a (001) superlattice of perovskite BaTiO3 and BaZrO3 (3 and 1 cation planes in turn, stress-free, space group Pmc21, pseudocubic axes a ≤ b) was studied in DFT (LDA) (remark: the same calculation in r2SCAN+rVV10 missed its lab check; the cell is polar, so this may be a frozen ferroelectric's response), where its a-axis soft-mode frequency equals 163 1/cm, its soft-mode frequency ωs in the b direction equals 163 1/cm, its wavenumber of the soft transverse optical phonon polarised along c equals 144 1/cm, its soft-mode fraction of the ionic dielectric constant along a equals 0.17, its soft-mode share of the b-axis lattice permittivity equals 0.17 and its soft-mode fraction of the ionic dielectric tensor component ε_ion,cc equals 0.60.